HISS gives N on O's site near the interface of amorphous HfO2 on amorphous InGaZn4O7 (0.5 Å into the amorphous InGaZn4O7 from interface 1) (remark: one site in one model; shallow levels aren't counted; its depth differs with its charge) an equilibrium trap charge state with E_F at E_v of a-InGaZn4O7 of 2 e and an equilibrium defect charge in the n-type limit, E_F = E_C of amorphous InGaZn4O7 of -1 e.
HISS predicts that Sn on Zn's site with added H near the interface of amorphous Al2O3 on amorphous InGaZn4O7 (6.8 Å into the amorphous InGaZn4O7 from interface 1) (remark: one site in one model; shallow levels aren't counted) has an equilibrium trap charge state with E_F at E_v of a-InGaZn4O7 of 3 e and an equilibrium defect charge in the n-type limit, E_F = E_C of amorphous InGaZn4O7 of 1 e.